First-principles data

With HSE06, we obtain for TaNi$_{5}$(100) surface (C2/m) (film thickness 7.6 Å) a density of states within about 0.2 eV of the Fermi level of 0.433 states/eV per atom.
Calculations on Zr$_{4}$IrGa(100) surface (I422) (film thickness 9.9 Å) with HSE06 yield a density of states within about 0.2 eV of the Fermi level of 0.754 states/eV per atom.
Calculations on Ti$_{5}$Sn(100) surface (Cmmm) (film thickness 8.0 Å) with PBEsol yield a density of states within about 0.2 eV of the Fermi level of 1.410 states/eV per atom.
With vdW-DF2, we obtain for ScZrIn(100) surface (I4mm) (film thickness 4.9 Å) a density of states within about 0.2 eV of the Fermi level of 1.466 states/eV per atom.
With r2SCAN, we obtain for the (100) surface of HfMoGe (Pnma) (13.9 Å film) a density of states within about 0.2 eV of the Fermi level of 0.501 states/eV per atom.
With PBEsol, we obtain for V$_{2}$GaC MAX phase(10$\bar{1}$0) surface (film thickness 7.5 Å) a density of states within about 0.2 eV of the Fermi level of 0.845 states/eV per atom.
Calculations on Y$_{4}$NbN$_{5}$(110) surface (I4) (film thickness 15.8 Å) with r2SCAN yield a density of states within about 0.2 eV of the Fermi level of 0.340 states/eV per atom.
With LDA, we obtain for the (0001) surface of Rh2Cu2Zn3 (R-3m) (18.1 Å film) a density of states within about 0.2 eV of the Fermi level of 0.505 states/eV per atom.
Calculations on VW (P4/nmm) with rev-vdW-DF2 yield a density of states within about 0.2 eV of the Fermi level of 0.849 states/eV per atom and a mean Fermi velocity of 5.202 10⁵ m/s.
With PBEsol, we obtain for Ti$_{3}$MoPt (Cmcm) a density of states within about 0.2 eV of the Fermi level of 0.700 states/eV per atom, a shear modulus (Hill average) of 89.94 GPa, a Young's modulus (Hill average) of 232.4 GPa, a Poisson's ratio (Hill average) of 0.292, a longitudinal speed of sound in a polycrystal of 5.675 km/s and a transverse speed of sound in a polycrystal of 3.077 km/s.
With HSE06, we obtain for Mn$_{2}$Ge(001) surface (I4/mmm) (film thickness 6.1 Å) (remark: doubtful: the cells may be in different spin or electronic states, so their differences needn't come from the stated change) a density of states within about 0.2 eV of the Fermi level of 0.252 states/eV per atom, a spin polarisation near the Fermi level of 5.49 % and a largest spin moment on one atom of 3.903 μB.
Calculations on SrNiIn$_{4}$(110) surface (Cmcm) (film thickness 8.6 Å) with r²SCAN+rVV10 yield a density of states within about 0.2 eV of the Fermi level of 0.600 states/eV per atom.
Calculations on MgAg$_{4}$Al$_{2}$(0001) surface (R$\bar{3}$m) (film thickness 13.9 Å) with v2-sregTM yield a density of states within about 0.2 eV of the Fermi level of 0.277 states/eV per atom.
Calculations on Ca$_{3}$MnGa$_{3}$Ge$_{2}$(10$\bar{1}$0) surface (P$\bar{6}$2m) (film thickness 12.0 Å) with r2SCAN yield a density of states within about 0.2 eV of the Fermi level of 0.377 states/eV per atom, a spin polarisation near the Fermi level of -19.11 % and a largest spin moment on one atom of 4.004 μB.
With PBEsol, we obtain for Sc$_{3}$HfPd$_{4}$(11$\bar{2}$0) surface (R$\bar{3}$m) (film thickness 4.6 Å) (remark: doubtful) a density of states within about 0.2 eV of the Fermi level of 0.960 states/eV per atom.
Calculations on Ca3Pd2 (P4/mbm) with PBEsol yield a density of states within about 0.2 eV of the Fermi level of 0.381 states/eV per atom, a shear modulus (Hill average) of 23.16 GPa, a Young's modulus (Hill average) of 59.85 GPa, an elastic constant C11 of 75.32 GPa, an elastic constant C12 of 36.41 GPa and an elastic constant C13 of 36.94 GPa.
Calculations on Y$_{3}$InS(100) surface (Cmcm) (film thickness 7.8 Å) with PBEsol yield a density of states within about 0.2 eV of the Fermi level of 0.844 states/eV per atom.
With r2SCAN, we obtain for Y8Al (I4/mmm) a density of states within about 0.2 eV of the Fermi level of 1.633 states/eV per atom.
Calculations on Ta$_{2}$WMn (Pmma) with PBEsol yield a density of states within about 0.2 eV of the Fermi level of 0.540 states/eV per atom, a shear modulus (Hill average) of 109.3 GPa, a Young's modulus (Hill average) of 287.3 GPa, a Poisson's ratio (Hill average) of 0.314, a longitudinal speed of sound in a polycrystal of 4.968 km/s and a transverse speed of sound in a polycrystal of 2.589 km/s.
Calculations on the (110) surface of Mg3ZnAl (C2/m) (4.2 Å film) with r2SCAN (remark: doubtful) yield a density of states within about 0.2 eV of the Fermi level of 0.584 states/eV per atom.
With HSEsol, we obtain for the (0001) surface of Au2CuZn4 (R-3m) (20.4 Å film) a density of states within about 0.2 eV of the Fermi level of 0.223 states/eV per atom.
Calculations on the (0001) surface of Ni2Sn3 (P63/mmc) (12.4 Å film) with PBEsol (remark: doubtful) yield a density of states within about 0.2 eV of the Fermi level of 0.492 states/eV per atom.
Calculations on a (10$\bar{1}$0) thin film of Ni$_{6}$Zn$_{2}$Ge (approximately 12 Å thick, indexed in the ordered unit cell, with Au on the outermost Ni sites) with HSE06 yield a density of states within about 0.2 eV of the Fermi level of 0.427 states/eV per atom.
Calculations on a 2D form of TaPtTe$_{5}$ (Cmcm) (layer number N = 1) with r²SCAN+D3(BJ) yield a density of states within about 0.2 eV of the Fermi level of 0.243 states/eV per atom.